Simulation summary

According to PBE0-D3(BJ)/SMD//B3LYP-D4 with no outer waters and a literature proton hydration energy, the dissociation of [Pb(C$_5$H$_7$O$_2$)(H$_2$O)$_3$]⁺ into [Pb(C$_5$H$_7$O$_2$)(OH)], 2 H$_2$O and H⁺ in aqueous solution (ligand, in any protonation state: acetylacetonate) (remark: the same calculation in ωB97M-V/SMD missed its lab check; the method's mean absolute error on like measurements is 4.1 log units) has a pKa at 25 °C of 8.2.
At the PBE0-D3(BJ)/SMD//B3LYP-D4 level, HF-induced Si-Cl cleavage in Si(SiH$_3$)$_3$-Cl (halogen-etched Si cluster model, aqueous) (6 additional explicit H₂O, etchant at 1 mol L⁻¹, associative reaction path) (remark: this method missed its lab check; no saddle was found, so a constrained structure stands in for it) shows a Gibbs energy of the first transition state relative to the separated reactants (Si-F forms, 25 °C) of 33.0 kJ/mol and a Gibbs energy of the second transition state relative to the separated reactants (Si-Cl breaks, 25 °C) of 11.5 kJ/mol.
At the ωB97M-V/SMD//B3LYP-D4 level, the second transition state in the aqueous cleavage of the Si-O bond of SiF3-OSn(OH)3 (a cluster model of a silicate of Sn) by HF (3 further explicit waters, etchant at 1 mol/L, associative path; at this point: 2 H transfers) shows a Si-O Wiberg bond order (bond to the leaving group) of 0.70, an intrinsic atomic orbital charge on the central Si of 2.04 e and an intrinsic atomic orbital charge on the leaving O of -0.95 e.
At the rev-vdW-DF2 level, the reaction Si3H8* → SiH3SiH2SiH2* + H* on Si-terminated PtSi(011) (axes b < a < c) precovered with 15.8 Si per nm² (1.58 nm² cell) (remark: this method missed its lab check on clean surfaces' barriers; the surface itself rearranges; the layer rearranges into a lower form than its reference; an adsorbed state may be short-lived; the search may have missed a lower arrangement of the layer) shows a reverse activation barrier from the separately adsorbed products of 2.07 eV.
At the DFT-HSE06 level, an As-vacancy defect near the interface of pseudomorphically strained Al$_{0.25}$Ga$_{0.75}$As on GaAs(001) (3.5 Å into the GaAs from interface 1, site bonded to 4 Ga) (remark: one site in one model; this method missed its lab check) shows a transition level above valence band of GaAs (+1/-1) of 0.68 eV, a transition level below conduction band of GaAs (+1/-1) of 0.57 eV, a transition level above valence band of Al0.25Ga0.75As (+1/-1) of 0.81 eV and a transition level below conduction band of Al0.25Ga0.75As (+1/-1) of 0.76 eV.
According to r2SCAN+rVV10, the band of the bend of OH bonded to Ga and In (the highest in wavenumber of 3 such; 2 modes per cell) at the reacting site after the step O-H* + MoO2Cl2 → O-MoO2Cl* + HCl on amorphous InGaZnO4 with 6.9 OH per nm² (1.2 nm² cell) (remark: not checked against measurements; one small patch, and a learned potential made the glass; the product may have lower forms) has an infrared intensity (per cell, field normal to the surface) of 6.3 km/mol.
According to r2SCAN molecular dynamics, one impact of a neutral 5 eV H atom on bare monoclinic HfO2(-111) (incident along the normal, on a line that passes 0.80 Å from O 1.2 Å below the top and 1.59 Å from Hf 1.2 Å below the top, slab at 0 K, depths below the host's highest atom, negative above it) (remark: the total energy wasn't well conserved; one trajectory, not a mean) has a kinetic energy of the projectile (at 235.2 fs) of 0.33 eV.
According to PBEsol ΔSCF on r2SCAN+rVV10 geometries, an N atom (bonded to 2 C and Zr, and to Si of the surface; one of 2 alike) of intact adsorbed Zr(NEtMe)4 on bare Pnma-NiSi(010) (shortest cell edge along b) (at a coverage of 0.44/nm²) (remark: its lab check passed, but had no case like this; the thin slab distorts; the surface is metastable, as it has a lower form; partly dissociated, with a bond stretched by over 18%) has a core-level N 1s binding energy (from the Fermi level, calibrated to one measured line) of 399.03 eV.
According to ωB97M-V//r2SCAN+rVV10, the etch step *PH + HF(g) → F (on 1 Ga) + *PH-H (HF splitting its H-F bond; once the site has reacted with 1 HF) on clean (110) surface of GaP (surface unit cell of 1.25 nm²) (remark: not checked against measurements; a higher saddle may lie on the way) has an activation barrier (from the adsorbed state) of 1.39 eV, a transition-state energy (relative to the separated reactants) of 0.40 eV and a reverse barrier of 0.36 eV.
According to DFT-r2SCAN, an O atom (bonded to 2 Ga and 2 Zn; 2.61 Å from the defect) at an O vacancy holding one H (charge -1; as H on metal; the missing O was bonded to 2 Ga and 2 Zn; nearest metals Zn at 1.6 Å, Ga at 1.8 Å, Ga at 2.1 Å, Zn at 2.2 Å and Ga at 3.2 Å) in amorphous Ga-Zn oxide (Ga:Zn = 5:1) (remark: not checked against measurements; a learned potential made the glass; metals trap two of the electrons; without the cell's charged background, about 0.2 eV higher per unit of positive charge; with the core hole its sign may differ) has an initial-state O 1s binding-energy shift (relative to its element's mean in the defect-free film) of -0.76 eV and an initial-state O 1s binding-energy shift (relative to the same atom without the defect) of -0.22 eV.
According to DFT-r2SCAN, an O atom (bonded to 2 In and 1 Ga at 1.84 to 2.13 Å) in amorphous In-Ga-Zn-O (In:Ga:Zn = 2:3:1) (quenched sample no. 8, free of defects) (remark: such values missed their lab check; a learned potential made the glass) has a quadrupole coupling C_Q of ¹⁷O of 6.12 MHz and a field-gradient asymmetry η of 0.41.
At the r2SCAN+rVV10 level, a vdW heterobilayer (top layer MgBr$_2$, bottom layer HfSe$_2$, 0° twist, AbC BcA stacking) (site letters run upward, cations lowercase and anions uppercase, layers constrained to equal in-plane lattice constants) (remark: not checked against measurements) shows a calculated band gap of 1.02 eV.